(0001)-oriented α-quartz (SiO2) with surface fluorine at an areal density of 9.7 atoms/nm², etch step (*O)2SiF2 + HF(g) → (*O)SiF3 + *OH (HF breaking the Si-O back bond), 1.44 nm² surface cell by r²SCAN+rVV10 (remark: not checked against measurements) → ΔE_ads prior to reaction (< 0 when bound) -0.32 eV, E(product) − E(separated reactants) -0.11 eV, reaction energy from separated reactants to product at the most favorable site found -0.44 eV
(2×1)-reconstructed Si(100) carrying one H on every dimer atom, etch step (*Ge)2(*GeH)SiF + HF(g) → (*Ge)(*GeH)SiF2 + *GeH (HF breaking the Si-Ge back bond; Ge in place of three of the site's Si neighbours), 1.18 nm² surface cell by RPBE//r²SCAN+rVV10 (remark: not checked against measurements) → ΔE_ads before reaction (negative if bound) -0.06 eV, E(product) − E(separated reactants) -0.24 eV